DFT results

Formula, Theory, Relative energy (starting structure = 0) [eV]
"Si: silicon with 2 C and 2 O added, structure 95db83", PBEsol, -1.83